{"formula": "adsorbed palladium cluster of 6 atoms on the clean Ti-terminated TiN(111) surface", "case": "lowest form found, unreacted with the surface", "xc": "GGA-PBEsol", "remark": "the same calculation in r2SCAN+rVV10 missed its lab check; includes a change of the slab's own moment; a larger cell may hold a lower, longer shape; the program warned about an electronic state; the slab's magnetism may be an artefact", "E_detach (one atom to an isolated adatom) [eV]": 0.50}
{"formula": "a 6-atom Ir cluster on α-cristobalite SiO2(101) with 4.9 F per nm²", "case": "lowest form found, unreacted with the surface", "xc": "r2SCAN+rVV10", "remark": "this method missed its lab check; an atom lies within the surface; includes the cost of raising sunken adatoms to the surface; rests on an intact structure that is metastable against reacting with the surface; the program warned about an electronic state", "E_detach (one atom to an isolated adatom) [eV]": 4.27}